Calculated properties

## Ru_5/1T-PtSe2 (monolayer), lowest-energy 3D or upright configuration
r2SCAN+rVV10 results
min. d(Ru–Ru), intracluster: 2.26 Å
shortest distance to a surface Se atom: 2.31 Å
net Bader charge of the cluster: 0.79 e
net Hirshfeld spin moment of the cluster: 4.3 μ_B
energy to detach the cluster from the support with its shape held frozen (positive if bound): 6.43 eV

## single Au adatom on α-cristobalite SiO2(101) with 4.9 single silanols per nm², unreacted with the surface
r2SCAN+rVV10 results
remark: this method missed its lab check
energy released on adsorbing a free atom from vacuum (positive if exothermic): 0.55 eV

## zinc-blende SiC (3C, F-43m) containing 4.5×10²⁰ As atoms/cm³ in place of 0.926% of the Si atoms, non-SOC calculation, ordered array of neutral impurities, host at its undoped r2SCAN lattice constants
TASK on r2SCAN geometries results
remark: not checked against measurements
doping-induced valence band edge shift (aligned at the host cores): -0.015 eV
spectral weight PKm(k) of the valence band edge state: 99 %
As character of the VBM: 0.1 %
EC(doped) − EC(undoped) with the host cores aligned: -0.033 eV
fraction of spectral weight preserved at the conduction band edge: 100 %
fraction of the conduction band edge state on arsenic: 1.4 %

## gas-phase reaction Li(acnac) → Li + acnac, acnac: 4-methylamino-3-penten-2-onato
a collision-limit estimate on r2SCAN-D4//PBE0-D3(BJ) results
remark: not checked against measurements
log10 of the upper-bound first-order rate constant (s⁻¹) in the high-pressure limit at 200 °C: -28.7
log10 of the upper-bound first-order rate constant (s⁻¹) in the high-pressure limit at 300 °C: -20.7
log10 of the upper-bound first-order rate constant (s⁻¹) in the high-pressure limit at 400 °C: -15.1

## clean Cu(111), pentanenitrile adsorbed, 0.88 nm² supercell
transition-state theory on r2SCAN+rVV10 results
Arrhenius activation energy of molecular desorption at 250 °C: 0.85 eV
log10 of the prefactor of molecular desorption in s⁻¹ at 250 °C: 17.1
lg(k_des/s⁻¹), molecular desorption, T = 150 °C: 6.9
lg(k_des/s⁻¹), molecular desorption, T = 250 °C: 8.9
lg(k_des/s⁻¹), molecular desorption, T = 350 °C: 10.2
lg(k_des/s⁻¹), molecular desorption, T = 450 °C: 11.1

## Si (Fd-3m), interstitial Cl at the Frank partial of interstitial type, Burgers vector 1/3⟨111⟩, line along ⟨110⟩, fault plane (111), core structure: 5/7 ring, with every atom fourfold, one defect per 15.4 Å of line
r2SCAN meta-GGA results
remark: this method missed its lab check
binding energy to the dislocation in charge state +1 (positive = attractive): 2.17 eV

## gas-phase ion-pair formation e⁻ + SeHPh → SePh⁺ + H⁻ + e⁻
PBE0-D3(BJ)//ωB97X-D3(BJ) results
remark: not checked against measurements
thermochemical reaction threshold ΔE(0 K): 10.51 eV

## SiH2OC(CF3)(CHC(CF3)(O))* → SiHOC(CF3)(CHC(CF3)(O))* + H* on Ru(0001)
r2SCAN+rVV10//rev-vdW-DF2 results
remark: not checked against measurements
ΔE_rxn (species adsorbed separately): -0.07 eV